dissociation of adsorbed BH2OC(CH3)(CHC(CH3)(O)) into acac* and BH2* on Ir(111), acac: acetylacetonate by r²SCAN+rVV10//rev-vdW-DF2 (remark: not checked against measurements) → ΔE of reaction with adsorbates at infinite separation 0.36 eV